Calculated properties

* In2Al2NAs3 (P3m1): PBEsol softest optical mode frequency at q = 0 (negative if unstable) 40.20 cm⁻¹
* InAuSb2 (Pmm2): r²SCAN (remark: doubtful: the cells may differ in a second way, such as a distortion that only some of them made, so their differences needn't come from the stated change) softest optical mode frequency at q = 0 (negative if unstable) 49.03 cm⁻¹
* BaSnN2 (I-42d): PBEsol softest optical mode frequency at q = 0 (negative if unstable) 96.47 cm⁻¹, mean clamped-ion dielectric constant 7.006, directionally averaged long-wavelength refractive index 2.647
* MgCd2Be2Te5 (I-4m2), [001]–[110] shear strain: +1.12%: r²SCAN softest optical mode frequency at q = 0 (negative if unstable) 31.45 cm⁻¹, mean clamped-ion dielectric constant 6.721, directionally averaged long-wavelength refractive index 2.592
* MgLa2SnO6 (R-3), +1.6% uniaxial strain along [0001]: optPBE-vdW softest optical mode frequency at q = 0 (negative if unstable) -47.69 cm⁻¹
* Cs2HgGeCl6 (Fm-3m): PBEsol softest optical mode frequency at q = 0 (negative if unstable) 33.55 cm⁻¹, mean clamped-ion dielectric constant 6.551, directionally averaged long-wavelength refractive index 2.559, birefringence (n_e − n_o) 0.000
* Ni3CuAl4 (P4/mmm): PBEsol softest optical mode frequency at q = 0 (negative if unstable) 112.9 cm⁻¹
* LiLuC2O6 (R-3), +0.8% uniaxial strain along [0001]: PBEsol softest optical mode frequency at q = 0 (negative if unstable) 93.06 cm⁻¹, mean clamped-ion dielectric constant 3.057, directionally averaged long-wavelength refractive index 1.748, birefringence (n_e − n_o) -0.237
* WTi4 (C2/m): PBEsol softest optical mode frequency at q = 0 (negative if unstable) 105.1 cm⁻¹
* K3Ag2AuF6 (C2/m): r2SCAN+D3(BJ)-ATM softest optical mode frequency at q = 0 (negative if unstable) -27.69 cm⁻¹, mean clamped-ion dielectric constant 2.611, directionally averaged long-wavelength refractive index 1.616
* TiNi2Si2 (I4/mmm): r²SCAN softest optical mode frequency at q = 0 (negative if unstable) 168.3 cm⁻¹
* In3Ga5P2As6 (R3m), under 1 GPa: MACE-MPA-0 (machine-learned potential) softest optical mode frequency at q = 0 (negative if unstable) 24.82 cm⁻¹
* SrTaP2O8 (C2/m), +1% biaxial strain in the (001) plane: PET-OMAD-S (machine-learned potential) softest optical mode frequency at q = 0 (negative if unstable) 55.28 cm⁻¹
* BaSrAg2P2 (P-3m1), (0001) in-plane biaxial strain of -3.6%: r²SCAN softest optical mode frequency at q = 0 (negative if unstable) 78.47 cm⁻¹
* LaRhBN (P4/nmm): MACE-MPA-0 (machine-learned potential) softest optical mode frequency at q = 0 (negative if unstable) 84.51 cm⁻¹
* Mg2SnS3O (Cm), [001]–[010] shear strain: +3.6%: r²SCAN softest optical mode frequency at q = 0 (negative if unstable) 85.21 cm⁻¹
* delta′-dititanium nitride: GFN1-xTB (tight binding) softest optical mode frequency at q = 0 (negative if unstable) 197.7 cm⁻¹
* Be4CdTe5 (I-4m2), -0.8% uniaxial strain parallel to [001]: GFN1-xTB (tight binding) softest optical mode frequency at q = 0 (negative if unstable) 47.15 cm⁻¹
* InAlPAs (Pmm2), (001) in-plane biaxial strain of +2%: r²SCAN softest optical mode frequency at q = 0 (negative if unstable) 88.27 cm⁻¹, direction-averaged lattice contribution to the thermal conductivity at room temperature 29.64 W/m-K, average lattice thermal conductivity of the isotopically pure crystal at room temperature 29.73 W/m-K
* Cd6S4SeTe (P3m1): PBEsol softest optical mode frequency at q = 0 (negative if unstable) 20.08 cm⁻¹, direction-averaged lattice contribution to the thermal conductivity at room temperature 3.695 W/m-K, basal-plane (⊥ c) lattice thermal conductivity at room temperature 4.173 W/m-K, average lattice thermal conductivity of the isotopically pure crystal at room temperature 3.773 W/m-K
* SrNi2As2 (I4/mmm), (100) in-plane biaxial strain of +3%: PBEsol softest optical mode frequency at q = 0 (negative if unstable) -60.74 cm⁻¹
* CsK2RbAu2P2 (Pm), (001) in-plane biaxial strain of -2%: r²SCAN softest optical mode frequency at q = 0 (negative if unstable) 44.19 cm⁻¹
* Ta5Hg (P4/mmm): r²SCAN softest optical mode frequency at q = 0 (negative if unstable) 43.32 cm⁻¹
* cubic BaFeO3 (Pm-3m), at 6 GPa: r²SCAN softest optical mode frequency at q = 0 (negative if unstable) 165.5 cm⁻¹